First-principles data

PBEsol on HSE06 bands+SOC predicts that the lithium zinc gallium oxide LiZn2GaO4 (I-42m, No. 121) has an isotropic average of the electron mobility at T = 300 K of 186.5 cm²/Vs, a basal-plane component of the electron mobility tensor at 300 K of 183.6 cm²/Vs and an electron mobility along the c axis at 300 K of 192.4 cm²/Vs. r²SCAN+SOC predicts that platinum monogermanide (PtGe) (Imm2, No. 44) (with the lattice vectors of SnGe) has a computed band gap of 0.00 eV. As measured, unstrained PtGe (B31, Pnma) has a band gap of 0 eV (a metal, no gap). LDA predicts that the barium scandium silver oxide Ba2ScAgO4 (P4/mmm, No. 123) has a computed minimum direct band gap of 2.123 eV. GGA-PBEsol predicts that BrLu3O4 (P4/mmm, No. 123) has a lowest optical-branch frequency at the BZ center (negative for an imaginary mode) of -47.31 cm⁻¹, an average high-frequency dielectric constant of 4.672, a directionally averaged long-wavelength refractive index of 2.162 and a linear birefringence (e-ray index minus o-ray index) of -0.200. GGA-PBEsol gives intermetallic Ru5Al2 (R-3m, No. 166) (with the lattice vectors of Fe5Al2) an average nearest-neighbor distance of 2.431 Å and a mean first-shell distance at the Ru site of 2.588 Å. GGA-PBEsol gives ordered Cd0.2Mg0.2Zn0.6S0.4Te0.6 (Cm, No. 8) a cell volume per atom of 26.1 Å3/atom. r²SCAN predicts that MgGeAs2 (I-42d) (at 1.5 GPa) has a lowest optical-branch frequency at the BZ center (negative for an imaginary mode) of 73.50 cm⁻¹. r²SCAN predicts that ordered Cd0.8Mg0.2S (I-4m2, No. 119) has a static dielectric constant κ of 8.4. r²SCAN-L gives the strontium silver silicide SrAgSi3 (I4mm, No. 107) ((110)-plane biaxial strain: +2.4%, cell clamped out of plane) a computed band gap of 0.00 eV. rVV10 gives Se4Te4WZr3 (P3m1, No. 156) a cell volume per atom of 27.3 Å3/atom. BEEF-vdW gives ordered Mg0.25Zn0.25Cd0.5S0.75Se0.25 (Cm, No. 8) a directionally averaged hole effective mass (harmonic mean) of 0.368 mₑ and a mixing enthalpy with respect to Cm MgCd3S3Se and Cm MgZn3S3Se of -0.766 meV atom⁻¹. GGA-PBEsol predicts that KTl2InBr4 (P2/m) (-1.6% biaxial strain in the (100) plane) has a computed band gap of 1.44 eV. optB86b-vdW predicts that the tantalum titanium molybdenum silicide Ta2TiMoSi4 (Pmm2, No. 25) has a cell volume per atom of 15.4 Å3/atom. r²SCAN+SOC predicts that intermetallic Cu3In2 (P-3m1, No. 164) has a formation enthalpy of -0.01 eV atom⁻¹. r²SCAN predicts that ordered Sn0.75Ge0.25Te (P3m1, No. 156) (remark: doubtful: it includes the strain energy of another functional's geometry) has a formation enthalpy of -0.14 eV atom⁻¹. HSE gives intermetallic Pd2AuZn3 (P4/mmm, No. 123) (ε_biax = +1.5% in the (001) plane) a computed band gap of 0.00 eV.